Simulation summary

AuAlAsCl in No. 156 by rev-vdW-DF2 → ΔE$_f$ -0.12 eV/atom
La$_5$AlO$_9$ in No. 146 by GGA-PBEsol → ΔE$_f$ -3.40 eV/atom
Mo2S3Te in P3m1 by PET-OMat-S (machine-learned potential) (remark: doubtful: it includes the strain energy of another functional's geometry) → ΔE$_f$ -0.66 eV/atom
Sn2STe3 in P3m1 by LDA (remark: doubtful: it includes the strain energy of another functional's geometry) → ΔE$_f$ -0.07 eV/atom
HfTaCSi in No. 123 by PW91 (remark: doubtful: it includes the strain energy of another functional's geometry) → ΔE$_f$ -0.23 eV/atom
NbTa3 in P4/mmm by SevenNet-0 (machine-learned potential) → ΔE$_f$ -0.01 eV/atom
GaAl$_2$N$_3$ in No. 164 by PET-OMat-S (machine-learned potential) → ΔE$_f$ -0.85 eV/atom
Gd5Cu2Hg in I4/mcm by PBE+U → ΔE$_f$ -0.20 eV/atom
SmCr$_4$Si in No. 65 by GGA-PBE → ΔE$_f$ 0.08 eV/atom
YLuAl₂O₆ in #146 by LAK (remark: doubtful: it includes the strain energy of another functional's geometry) → ΔE$_f$ -3.42 eV/atom
Ca$_2$AlTaO$_6$ in No. 123 by SevenNet-l3i5 (machine-learned potential) → ΔE$_f$ -2.99 eV/atom
Eu$_2$Mg$_7$F$_{18}$ in No. 2 by PBE+U → ΔE$_f$ -3.88 eV/atom
InScO$_3$ in No. 194 by GGA-PBE → ΔE$_f$ -2.48 eV/atom
Li$_2$VSe$_2$ in No. 42 by GGA-PBE (remark: doubtful: it includes the strain energy of another functional's geometry) → ΔE$_f$ -0.77 eV/atom
ordered Hf$_{0.25}$Zr$_{0.5}$Ti$_{0.25}$S$_2$ in No. 111 by GGA-PBEsol → ΔE$_f$ -1.34 eV/atom
NiZnGe$_2$ in No. 164 by TPSS (remark: doubtful: it includes the strain energy of another functional's geometry) → ΔE$_f$ -0.11 eV/atom